Relaxed structures from a DFT study of O on S's site at the Zn core of the 30° Shockley partial in ZnS (F-43m)

They can include metastable forms and reference structures, such as a clean host or a free molecule. Learned potentials proposed many of the starting structures, and made any amorphous part.

The defect in the dipole's cell (OS287Zn288), relaxed in r2SCAN:
576
Lattice="20.4859 -18.6917 0.9476 19.2474 18.6917 -1.1336 0 0 15.2456" pbc="T T T"
Zn 12.667 9.681 -0.459
Zn 25.91 9.76 -0.532
S 12.689 12.044 -0.459
S 25.902 12.068 -0.49
S 21.563 5.834 -0.362
Zn 17.112 6.579 -0.362
Zn 23.741 6.638 -0.422
S 17.104 8.922 -0.397
S 23.72 8.955 -0.443
Zn 19.305 9.708 -0.394
S 19.317 12.044 -0.376
Zn 14.91 12.8 -0.388
Zn 21.523 12.843 -0.405
Zn 21.629 3.508 -0.276
Zn 28.254 3.595 -0.331
S 21.552 15.173 -0.339
Zn 17.177 15.935 -0.301
S 24.051 -0.393 -0.066
Zn 19.618 0.389 -0.087
Zn 26.18 0.443 -0.084
Zn 12.996 0.33 -0.02
S 22.019 -3.496 0.095
Zn 17.564 -2.725 0.094
Zn 24.21 -2.732 0.118
S 15.396 -3.515 0.169
S 28.739 -3.427 0.217
Zn 28.735 -5.82 0.311
S 13.269 -6.653 0.357
Zn 11.038 -2.729 0.39
Zn 30.953 -2.712 0.543
Zn 8.86 -5.836 0.553
S 8.842 -3.542 0.638
S 35.437 -3.543 0.627
Zn 4.519 -2.71 0.742
S 4.579 -0.376 0.85
S 37.757 -0.413 0.76
S 31.083 -0.295 0.813
Zn 35.591 0.383 0.804
Zn 2.418 0.408 0.915
Zn 9.136 0.309 0.96
S 35.719 2.71 0.987
Zn 4.83 3.515 1.095
Zn 31.204 3.547 1.136
S 9.326 2.677 1.221
S 31.398 5.844 1.183
Zn 29.254 0.966 1.318
O 29.247 2.892 1.323
Zn 7.12 6.593 1.254
S 11.562 5.763 1.416
Zn 27.031 6.693 1.351
S 27.018 8.989 1.366
Zn 24.817 12.865 1.428
Zn 11.576 3.373 1.465
S 24.862 5.859 1.478
Zn 13.767 6.545 1.496
Zn 20.437 6.608 1.541
S 13.777 8.908 1.454
S 20.417 8.939 1.511
Zn 15.986 9.681 1.505
Zn 22.612 9.738 1.468
S 16.008 12.03 1.518
S 22.614 12.061 1.494
Zn 18.22 12.815 1.534
S 16.128 2.71 1.61
S 22.753 2.721 1.64
Zn 18.311 3.487 1.636
Zn 24.9 3.544 1.567
S 18.247 5.823 1.551
S 18.259 15.155 1.598
Zn 20.475 15.959 1.577
S 20.745 -0.397 1.833
S 27.423 -0.276 1.837
Zn 16.319 0.376 1.821
Zn 22.905 0.398 1.817
S 14.174 -0.409 1.889
S 23.076 -15.945 2.027
S 18.694 -3.507 2.006
S 25.393 -3.448 2.041
Zn 20.875 -2.729 1.987
Zn 18.687 -15.174 2.061
S 18.754 -12.844 2.129
S 25.371 -12.828 2.119
Zn 20.965 -12.051 2.102
S 20.988 -9.713 2.121
Zn 23.195 -8.934 2.127
S 16.555 -6.626 2.148
S 23.199 -6.586 2.092
Zn 18.742 -5.836 2.091
Zn 25.404 -5.815 2.13
Zn 14.264 -2.727 2.07
Zn 27.602 -2.682 2.09
Zn 14.372 -12.075 2.211
S 14.377 -9.76 2.249
S 27.622 -9.732 2.194
Zn 16.571 -8.949 2.166
S 29.848 -6.603 2.231
Zn 29.837 -8.98 2.284
Zn 12.162 -5.866 2.27
S 12.129 -3.581 2.259
Zn 9.974 -8.93 2.392
S 9.958 -6.631 2.442
Zn 32.069 -5.864 2.381
S 32.096 -3.49 2.431
Zn 34.345 -2.766 2.532
S 5.582 -3.51 2.635
Zn 7.797 -2.694 2.565
S 7.834 -0.388 2.747
S 34.456 -0.417 2.695
Zn 32.322 0.424 2.734
Zn 38.87 0.391 2.672
S 1.308 -0.393 2.812
Zn 5.704 0.405 2.761
Zn 34.623 3.517 2.878
S 5.927 2.746 3.002
S 32.382 2.737 2.968
Zn 28.255 3.564 3.016
Zn 8.2 3.436 3.112
Zn 30.347 6.683 3.099
S 8.219 5.81 3.167
S 28.17 5.858 3.201
Zn 10.446 6.544 3.305
S 10.454 8.921 3.254
Zn 12.666 9.683 3.349
Zn 25.909 9.76 3.285
S 12.686 12.046 3.344
S 25.901 12.067 3.324
S 12.769 2.67 3.414
S 26.091 2.763 3.43
S 14.913 5.805 3.414
S 21.562 5.834 3.449
Zn 23.74 6.639 3.384
S 17.103 8.922 3.415
S 23.719 8.956 3.369
Zn 19.305 9.708 3.419
S 19.316 12.044 3.437
Zn 14.908 12.799 3.422
Zn 21.522 12.843 3.408
Zn 14.958 3.454 3.494
Zn 21.626 3.508 3.537
Zn 17.112 6.579 3.451
S 21.551 15.173 3.473
Zn 17.175 15.936 3.509
S 19.454 2.717 3.556
S 10.935 -0.539 3.702
S 17.454 -0.398 3.742
S 24.043 -0.392 3.736
Zn 19.616 0.389 3.723
Zn 26.163 0.462 3.692
Zn 12.995 0.329 3.791
Zn 21.987 -15.17 3.936
S 22.019 -3.496 3.903
Zn 17.564 -2.725 3.904
Zn 24.21 -2.731 3.926
S 19.764 -15.965 3.958
S 22.055 -12.83 4.003
Zn 17.664 -12.058 4.038
Zn 24.275 -12.057 4.023
S 24.301 -9.707 4.036
Zn 19.877 -8.943 4.026
S 19.866 -6.609 3.998
S 26.526 -6.587 4.045
Zn 22.061 -5.835 3.99
S 15.396 -3.516 3.979
S 28.755 -3.435 4.031
S 15.456 -12.858 4.105
S 17.677 -9.731 4.066
Zn 26.517 -8.953 4.09
Zn 15.442 -5.832 4.056
Zn 28.736 -5.825 4.119
Zn 13.29 -8.956 4.163
S 13.268 -6.655 4.167
Zn 11.037 -2.73 4.201
S 11.082 -9.714 4.283
Zn 8.859 -5.837 4.365
S 35.434 -3.543 4.435
Zn 30.994 -2.781 4.358
S 8.842 -3.542 4.45
Zn 4.518 -2.711 4.555
S 31.189 -0.413 4.634
S 37.755 -0.412 4.568
Zn 35.587 0.383 4.612
S 4.579 -0.377 4.662
Zn 2.418 0.408 4.726
Zn 9.135 0.309 4.771
S 35.699 2.713 4.774
Zn 4.829 3.513 4.906
Zn 31.453 3.597 4.933
S 9.326 2.677 5.033
S 31.443 5.892 4.992
Zn 29.257 0.609 5.111
S 29.243 2.853 5.059
Zn 7.118 6.59 5.065
Zn 27.049 6.643 5.131
S 11.562 5.763 5.228
S 27.027 8.954 5.164
Zn 24.817 12.864 5.242
Zn 11.576 3.372 5.277
Zn 24.935 3.54 5.337
S 24.87 5.851 5.28
Zn 13.767 6.545 5.307
S 13.775 8.908 5.264
S 20.417 8.938 5.324
Zn 15.984 9.681 5.317
Zn 22.612 9.736 5.282
S 16.006 12.029 5.328
S 22.614 12.06 5.307
Zn 18.218 12.815 5.346
S 16.128 2.709 5.422
S 22.774 2.723 5.439
Zn 18.312 3.486 5.45
S 18.249 5.823 5.364
Zn 20.439 6.607 5.354
S 18.257 15.155 5.408
Zn 20.474 15.959 5.389
S 20.746 -0.395 5.642
S 27.325 -0.388 5.636
Zn 16.319 0.375 5.632
Zn 22.907 0.399 5.625
S 14.173 -0.41 5.7
S 23.075 -15.946 5.837
S 18.695 -3.503 5.816
Zn 20.876 -2.727 5.796
Zn 18.675 -15.178 5.863
S 18.749 -12.847 5.936
S 25.37 -12.83 5.929
Zn 20.961 -12.057 5.911
S 20.982 -9.72 5.931
Zn 23.189 -8.947 5.938
S 23.186 -6.602 5.903
Zn 18.746 -5.831 5.901
Zn 25.39 -5.846 5.941
S 25.36 -3.49 5.851
Zn 27.566 -2.752 5.901
Zn 14.263 -2.728 5.881
Zn 14.404 -12.04 6.025
S 27.619 -9.736 6.004
Zn 16.585 -8.936 5.978
S 16.559 -6.617 5.959
S 29.847 -6.611 6.041
S 14.392 -9.734 6.061
Zn 29.835 -8.986 6.094
Zn 12.161 -5.869 6.08
S 12.128 -3.583 6.07
Zn 9.973 -8.936 6.203
Zn 32.074 -5.891 6.201
S 9.957 -6.637 6.252
S 32.112 -3.528 6.264
Zn 34.352 -2.776 6.349
S 5.581 -3.511 6.447
Zn 7.796 -2.695 6.377
S 34.48 -0.427 6.514
Zn 38.87 0.391 6.482
S 1.308 -0.393 6.623
S 7.834 -0.388 6.559
Zn 5.703 0.404 6.573
Zn 32.352 0.423 6.556
Zn 34.683 3.522 6.71
S 5.925 2.745 6.813
S 32.467 2.732 6.817
Zn 8.198 3.434 6.924
Zn 30.356 6.679 6.913
Zn 28.134 3.617 7.026
S 8.217 5.808 6.979
S 28.156 5.903 7.045
Zn 10.444 6.542 7.116
S 10.452 8.917 7.066
Zn 25.919 9.743 7.085
S 25.905 12.055 7.13
S 12.77 2.67 7.226
S 14.913 5.806 7.226
Zn 23.751 6.63 7.195
S 17.102 8.922 7.227
S 23.725 8.948 7.178
Zn 12.666 9.673 7.164
Zn 19.305 9.707 7.232
S 12.689 12.034 7.165
S 19.315 12.043 7.249
Zn 14.909 12.795 7.236
Zn 21.521 12.841 7.221
S 26.023 2.737 7.268
Zn 14.96 3.454 7.307
Zn 21.639 3.504 7.341
S 21.57 5.831 7.259
Zn 17.113 6.579 7.263
S 21.55 15.172 7.285
Zn 17.178 15.933 7.323
S 19.463 2.717 7.365
S 10.936 -0.54 7.513
S 24.03 -0.405 7.548
Zn 19.617 0.388 7.534
Zn 26.158 0.433 7.515
S 17.455 -0.397 7.553
Zn 12.996 0.329 7.603
Zn 21.982 -15.172 7.744
S 22.009 -3.502 7.715
Zn 17.564 -2.724 7.714
Zn 24.2 -2.743 7.738
S 19.758 -15.964 7.762
S 22.053 -12.832 7.814
Zn 24.274 -12.061 7.834
S 24.299 -9.712 7.847
Zn 19.881 -8.943 7.839
S 19.863 -6.61 7.81
Zn 22.058 -5.841 7.802
S 15.396 -3.514 7.79
S 28.75 -3.449 7.842
S 15.474 -12.851 7.918
Zn 17.678 -12.053 7.852
S 17.682 -9.727 7.878
Zn 26.516 -8.96 7.902
S 26.524 -6.597 7.858
Zn 15.443 -5.829 7.867
Zn 28.736 -5.837 7.932
Zn 13.29 -8.952 7.976
S 13.268 -6.651 7.979
Zn 11.037 -2.731 8.012
S 11.084 -9.714 8.095
Zn 8.86 -5.84 8.175
Zn 30.989 -2.784 8.166
S 8.842 -3.544 8.261
S 35.439 -3.548 8.253
Zn 4.518 -2.712 8.367
S 31.179 -0.407 8.437
S 37.766 -0.415 8.383
Zn 35.601 0.381 8.43
S 4.577 -0.378 8.474
Zn 2.416 0.407 8.538
Zn 9.136 0.308 8.583
S 35.732 2.71 8.607
Zn 4.826 3.512 8.717
Zn 31.459 3.601 8.743
S 9.325 2.676 8.844
S 31.448 5.894 8.806
Zn 29.255 0.625 8.942
Zn 7.117 6.588 8.877
S 29.245 2.869 8.966
S 11.561 5.762 9.04
Zn 27.04 6.668 8.972
S 27.024 8.972 8.987
Zn 24.821 12.856 9.049
Zn 11.575 3.372 9.088
S 24.869 5.848 9.101
Zn 13.766 6.544 9.12
S 13.775 8.907 9.08
S 20.422 8.935 9.134
Zn 15.984 9.68 9.129
Zn 22.618 9.73 9.091
S 16.006 12.029 9.143
S 22.616 12.055 9.117
S 16.135 2.711 9.234
Zn 24.91 3.536 9.18
S 18.253 5.822 9.175
Zn 20.445 6.603 9.165
Zn 18.217 12.815 9.158
S 18.257 15.154 9.224
Zn 20.474 15.959 9.201
S 22.757 2.716 9.263
Zn 18.322 3.485 9.262
Zn 16.321 0.377 9.445
Zn 22.902 0.392 9.438
S 14.175 -0.408 9.512
S 20.74 -0.399 9.455
S 27.326 -0.391 9.451
S 23.07 -15.946 9.648
S 18.691 -3.505 9.628
Zn 20.871 -2.73 9.608
Zn 18.697 -15.176 9.683
S 25.368 -12.831 9.741
Zn 20.967 -12.056 9.724
S 20.985 -9.719 9.744
S 23.185 -6.603 9.714
Zn 18.745 -5.832 9.713
S 25.358 -3.493 9.662
Zn 27.565 -2.758 9.71
Zn 14.265 -2.726 9.693
S 18.758 -12.845 9.751
Zn 14.411 -12.039 9.835
S 27.619 -9.739 9.817
Zn 16.586 -8.935 9.789
Zn 23.191 -8.947 9.75
S 16.558 -6.616 9.771
Zn 25.389 -5.848 9.752
S 14.393 -9.733 9.872
Zn 29.835 -8.988 9.907
S 29.847 -6.614 9.856
Zn 12.162 -5.866 9.892
S 12.129 -3.58 9.882
Zn 9.976 -8.934 10.014
Zn 32.072 -5.89 10.014
S 9.958 -6.634 10.064
S 32.109 -3.525 10.076
Zn 34.349 -2.775 10.161
Zn 7.796 -2.696 10.187
S 5.583 -3.517 10.257
S 34.477 -0.426 10.324
Zn 38.871 0.392 10.3
S 1.309 -0.393 10.437
S 7.834 -0.39 10.37
Zn 5.704 0.405 10.384
Zn 32.349 0.425 10.365
Zn 34.687 3.522 10.527
S 5.925 2.746 10.624
S 32.47 2.734 10.635
Zn 8.199 3.435 10.735
Zn 30.357 6.68 10.728
S 8.217 5.809 10.791
Zn 28.139 3.623 10.931
S 28.156 5.907 10.878
Zn 10.445 6.544 10.928
S 10.453 8.92 10.88
Zn 25.918 9.747 10.909
S 25.905 12.058 10.946
S 12.77 2.67 11.036
S 14.914 5.805 11.037
Zn 23.752 6.628 11.015
S 17.104 8.921 11.037
S 23.725 8.947 10.993
Zn 12.665 9.68 10.978
Zn 19.306 9.707 11.039
S 12.685 12.043 10.982
Zn 14.907 12.798 11.049
Zn 21.523 12.841 11.029
S 26.026 2.737 11.101
Zn 14.96 3.454 11.116
S 21.571 5.829 11.075
Zn 17.114 6.578 11.072
S 19.317 12.043 11.058
S 21.552 15.172 11.095
Zn 17.174 15.936 11.136
S 19.468 2.718 11.184
Zn 21.646 3.503 11.171
S 10.936 -0.539 11.325
Zn 19.62 0.389 11.35
Zn 26.157 0.431 11.33
S 17.457 -0.396 11.366
S 24.029 -0.406 11.36
Zn 12.996 0.33 11.414
S 22.008 -3.503 11.526
Zn 17.565 -2.723 11.528
Zn 24.198 -2.744 11.548
S 19.762 -15.964 11.588
Zn 21.985 -15.171 11.561
S 22.055 -12.832 11.628
Zn 24.275 -12.061 11.647
S 19.863 -6.61 11.621
Zn 22.058 -5.841 11.613
S 15.396 -3.513 11.603
S 15.476 -12.851 11.731
Zn 17.679 -12.053 11.664
S 17.682 -9.727 11.69
S 24.3 -9.712 11.66
Zn 26.517 -8.959 11.714
Zn 19.881 -8.942 11.65
S 26.524 -6.596 11.67
Zn 15.443 -5.829 11.68
Zn 28.735 -5.834 11.743
S 28.748 -3.447 11.653
Zn 13.291 -8.951 11.787
S 13.269 -6.65 11.791
Zn 11.038 -2.73 11.824
S 11.084 -9.713 11.907
Zn 8.86 -5.838 11.987
Zn 30.987 -2.777 11.977
S 8.842 -3.544 12.073
S 35.433 -3.544 12.068
Zn 4.519 -2.712 12.175
S 31.177 -0.402 12.246
S 37.757 -0.412 12.197
Zn 35.59 0.385 12.245
S 4.579 -0.378 12.284
Zn 9.136 0.309 12.394
Zn 2.419 0.408 12.35
S 35.712 2.713 12.438
Zn 4.83 3.514 12.53
Zn 31.46 3.595 12.561
S 31.445 5.892 12.619
S 9.326 2.677 12.655
Zn 7.119 6.592 12.69
Zn 29.256 0.618 12.774
Zn 27.047 6.654 12.808
S 27.026 8.963 12.809
S 29.254 2.862 12.867
Zn 11.576 3.372 12.899
S 11.562 5.763 12.851
S 24.872 5.848 12.923
Zn 13.767 6.545 12.93
S 13.777 8.907 12.89
S 20.418 8.937 12.944
Zn 15.986 9.681 12.94
Zn 22.613 9.735 12.901
S 22.615 12.059 12.927
Zn 24.818 12.864 12.86
S 16.13 2.71 13.044
Zn 24.952 3.536 13.029
S 18.249 5.822 12.985
Zn 20.44 6.607 12.974
S 16.008 12.029 12.953
Zn 18.22 12.815 12.968
S 18.259 15.155 13.033
Zn 20.476 15.959 13.011
S 22.787 2.722 13.09
Zn 18.313 3.486 13.07
S 14.174 -0.409 13.324
S 20.75 -0.394 13.27
S 27.319 -0.388 13.264
Zn 16.32 0.376 13.256
Zn 22.914 0.397 13.256
S 18.696 -3.502 13.441
Zn 20.877 -2.727 13.422
S 23.076 -15.946 13.462
Zn 18.683 -15.177 13.502
Zn 20.964 -12.056 13.537
S 23.185 -6.602 13.526
Zn 18.747 -5.831 13.525
S 25.354 -3.491 13.472
Zn 27.558 -2.75 13.515
Zn 14.264 -2.727 13.505
S 18.753 -12.846 13.566
S 25.371 -12.828 13.554
Zn 14.406 -12.04 13.645
S 20.983 -9.719 13.556
S 27.62 -9.733 13.63
Zn 16.586 -8.935 13.6
Zn 23.19 -8.946 13.562
S 16.56 -6.616 13.583
Zn 25.388 -5.846 13.563
S 14.393 -9.733 13.683
Zn 29.836 -8.981 13.72
S 29.846 -6.604 13.67
Zn 12.162 -5.868 13.705
S 12.129 -3.582 13.694
Zn 9.973 -8.934 13.825
Zn 32.068 -5.869 13.831
S 9.957 -6.635 13.876
S 32.095 -3.498 13.901
Zn 34.341 -2.768 13.974
Zn 7.797 -2.695 13.998
S 5.582 -3.511 14.068
S 34.459 -0.418 14.139
Zn 38.871 0.392 14.109
S 1.309 -0.393 14.247
S 7.835 -0.388 14.181
Zn 5.704 0.405 14.195
Zn 32.335 0.444 14.186
S 5.927 2.746 14.436
Zn 34.64 3.521 14.356
S 32.409 2.746 14.489
Zn 8.2 3.436 14.546
Zn 30.351 6.688 14.538
S 8.219 5.81 14.602
S 28.169 5.88 14.714
Zn 10.446 6.545 14.739
S 10.454 8.922 14.69
S 12.769 2.67 14.848
S 14.913 5.805 14.848
Zn 14.958 3.454 14.928
S 19.457 2.717 14.99
S 26.099 2.751 14.954
S 10.936 -0.539 15.136
S 17.455 -0.398 15.177
S 19.766 -15.964 15.396
Zn 21.988 -15.169 15.371
S 22.056 -12.829 15.439
S 19.866 -6.608 15.433
Zn 22.062 -5.835 15.426
S 15.463 -12.854 15.544
Zn 17.67 -12.055 15.477
Zn 24.276 -12.056 15.459
S 17.679 -9.729 15.502
S 24.301 -9.707 15.472
Zn 26.518 -8.951 15.527
Zn 19.879 -8.942 15.463
S 26.525 -6.585 15.482
Zn 15.443 -5.831 15.491
Zn 13.292 -8.954 15.599
S 11.083 -9.71 15.718
